reactant complex of the gas-phase reaction Hf(CH3O)(MeCp)2(CH3) + SiH3OH → Hf(OSiH3)(MeCp)2(CH3) + CH3OH, singlet; second reactant: a molecular model of a lone silanol, in its smallest model; surface modeled: silica by ωB97X-D3(BJ) => d(Hf–O) for the bond broken by the reaction 2.01 angstrom, MBO of the Hf–O bond that breaks in the reaction 0.83, d(H–O) for the bond broken by the reaction 0.99 angstrom, MBO of the H–O bond that breaks in the reaction 0.87, Hf–O distance (bond formed in the reaction) 4.06 angstrom, bond order (Mayer) of the Hf–O bond formed on going from reactants to products 0.03
intermediate in the aqueous cleavage of the Hf-O bond of Hf(OH)3-OY(OH)2(H2O) (a cluster model of doped or mixed HfO2) by HCl, 3 further explicit waters, etchant at 1 mol/L, its parts already together, a path on which the metal first binds the new group; at this point: with the bond whole and a new group other than water on the metal by B3LYP-D4/C-PCM => d(Hf–O) for the bond to the leaving group 2.171 angstrom, length of the new Hf-Cl bond 2.662 angstrom, angle between the newly bound group and the leaving group at the reaction center 83 °
the second intermediate in the aqueous cleavage of the Hf-O bond of Hf(OH)3-OZr(OH)3 (a cluster model of doped or mixed HfO2) by HF2⁻, 3 further explicit waters, etchant at 1 mol/L, a path on which the metal first binds the new group; at this point: with the bond whole and a new group other than water on the metal by B3LYP-D4/C-PCM => d(Hf–O) for the bond to the leaving group 2.026 angstrom
transition state in the aqueous cleavage of the Hf-O bond of Hf(OH)3-OHf(OH)3 (a cluster model of HfO2) by OH⁻, 3 further explicit waters, etchant at 1 mol/L, hydrolysis; at this point: Hf-O breaks by B3LYP-D4/C-PCM => d(Hf–O) for the bond to the leaving group 3.157 angstrom, modulus of the imaginary frequency ωi 69 cm⁻¹
first transition state for cleavage of the Hf–O bond in the HfO₂ cluster model Hf(OH)₃-OHf(OH)₃ by HF₂⁻ in aqueous solution, no further explicit waters, etchant at 1 mol/L, a path on which the metal first binds the new group; at this point: Hf-F forms and H transfer by B3LYP-D4/C-PCM => d(Hf–O) for the bond to the leaving group 1.969 angstrom, modulus of the imaginary frequency ωi 91 cm⁻¹, Hf-F distance (forming bond) 3.126 angstrom, angle between the forming bond and the leaving-group bond 78 °
transition state in the aqueous cleavage of the Hf-O bond of Hf(OH)3-OHf(OH)3 (a cluster model of HfO2) by water (helped by NH3), 3 further explicit waters, etchant at 1 mol/L, hydrolysis; at this point: Hf-O breaks by B3LYP-D4/C-PCM => d(Hf–O) for the bond to the leaving group 3.063 angstrom, modulus of the imaginary frequency ωi 98 cm⁻¹
gas-phase reaction Hf(CH3O)3Cp + HOSiH2OSiH2OH → Hf(OSiH2OSiH2OH)(CH3O)3 + CpH, second reactant: a molecular model of a pair of neighbouring silanols; surface modeled: silica by ωB97X-D3(BJ) (remark: the new group bends back onto the metal, which a surface may not allow) => r_Hf–O (new bond in product 1) 2.00 angstrom, Mayer bond index for the Hf-O bond formed in the first product 0.86, r_H–O (new bond in product 1) 0.98 angstrom, Mayer bond index for the H-O bond formed in the first product 0.87, Hirshfeld partial charge on the Hf atom of the first product 0.84 e
second transition state in the aqueous cleavage of the Hf-O bond of Hf(OH)3-OSi(OH)3 (a cluster model of a silicate of Hf) by HF with H3O⁺, 3 further explicit waters, etchant at 1 mol/L, its parts already together, a path on which the metal first binds the new group; at this point: H transfer by B3LYP-D4/C-PCM => d(Hf–O) for the bond to the leaving group 2.210 angstrom, modulus of the imaginary frequency ωi 539 cm⁻¹
intermediate of the gas-phase reaction HfCpCl3 + HOSiH2OSiH2OH → Hf(OSiH2OSiH2OH)Cl3 + CpH, singlet, whose only reacting bonds are the old Hf-C and the old H-O and the new Hf-O and the new H-C; path: direct proton transfer from the second OH; second reactant: a molecular model of a pair of neighbouring silanols; surface modeled: silica by ωB97X-D3(BJ) => Hf–O distance (bond formed in the reaction) 2.32 angstrom, bond order (Mayer) of the Hf–O bond formed on going from reactants to products 0.34, H–C distance (bond formed in the reaction) 1.10 angstrom, bond order (Mayer) of the H–C bond formed on going from reactants to products 0.91, H–O distance (bond formed in the reaction) 3.67 angstrom, bond order (Mayer) of the H–O bond formed on going from reactants to products 0.00
the gas-phase reaction HfCl4 + C6H5OH → Hf(OC6H5)Cl3 + HCl, second reactant: a molecular model of a phenolic hydroxyl; surface modeled: an oxidised carbon mask, or a resist by ωB97X-D3(BJ) => r_Hf–O (new bond in product 1) 1.89 angstrom, Mayer bond index for the Hf-O bond formed in the first product 1.10, Hirshfeld partial charge on the Hf atom of the first product 0.72 e, new H–Cl bond length in the second product 1.28 angstrom, Mayer bond order of the second product's new hydrogen–chlorine bond 0.99
first intermediate in the aqueous cleavage of the Hf-O bond of Hf(OH)3-OSi(OH)3 (a cluster model of a silicate of Hf) by F⁻, 3 further explicit waters, etchant at 1 mol/L, a path on which the metal first binds the new group; at this point: with the bond whole and a new group other than water on the metal by B3LYP-D4/C-PCM => d(Hf–O) for the bond to the leaving group 2.046 angstrom, length of the new Hf-F bond 2.033 angstrom, angle between the newly bound group and the leaving group at the reaction center 171 °
gas-phase silyl-transfer TS leading from the reactants Hf(CH₃O)₄ and SiH₄ to the products Hf(CH₃O)₃(SiH₃) and CH₃OH, reaction path with 2S+1 = 1 by ωB97X-D3(BJ) => r_Hf–O (breaking bond) 2.15 angstrom, MBO(Hf–O) for the breaking bond 0.53, r_H–Si (breaking bond) 1.94 angstrom, MBO(H–Si) for the breaking bond 0.40, Hf-Si distance (forming bond) 2.98 angstrom, Mayer bond order between the bond-forming Hf and Si atoms 0.39